crystal, symmetry, theory, result, measured
F8 Na1 O40 Ti8 Tl7 W8, "Cm, monoclinic", r2SCANh, calculated band-gap energy (incl. SOC) 4.12 eV; crystal density 6.30 g/cm^3; formation energy ΔEcp relative to the most competing phases 32 meV per atom, -
In1 O2 Sc3(001) slab, "Pmmn, orthorhombic", r2SCAN+rVV10, γ_surf 1.2 J/m², -
Ag1 Cd2 Se4 Tl1, "Cm, monoclinic", r2SCAN meta-GGA, crystal density 6.10 g/cm^3; formation energy ΔEcp relative to the most competing phases 20 meV per atom; energy of cohesion 2.64 eV/atom; DOS at EF 0.02 per eV per atom, -
Cu8Ti15IrO40, P1, HSE06 hybrid DFT, calculated electronic band gap 1.8 eV, -
YCuO3, Pnma, r2SCAN meta-GGA, ΔHf -2.3 eV/atom, -
Ir1 O6 Sr3, "P2_1/c, monoclinic", r2SCAN meta-GGA, average volume per atom 15 Å³/atom, -
orthorhombic MnNiGe, Pnma, r2SCAN meta-GGA, shear modulus G 53 GPa; Young's modulus of elasticity 138 GPa, -
Mn1 Ni3 Sc2(10-10) slab, "P6_3/mmc, hexagonal", "BEEF-vdW, on RPBE's structures", ΔE_OH* (BEEF-vdW) -2.22 eV; BEEF-vdW chlorine adsorption energy E_ads -2.70 eV; ΔE_Cl* − ΔE_OH* (BEEF-vdW) -0.48 eV, -
F48 K8 Li8 Mn1 Pb7, "P312, trigonal", PBE0, calculated electronic band gap 6.5 eV, -
eta6-Cu5Sn4, C2, r2SCAN+rVV10, net magnetic moment μ 0.0 μB per atom, -
K2 O2 Zn1, "Ibam, orthorhombic", r2SCAN+rVV10, crystal density 3.56 g/cm^3; formation energy ΔEcp relative to the most competing phases -20 meV per atom; energy of cohesion 3.36 eV/atom, "density 3.36 g/cm³ (single crystal, directly measured, not X-ray)"
barium orthotellurate (Ba3TeO6), "R-3, rhombohedral", r2SCAN meta-GGA, ΔHf -2.5 eV/atom, -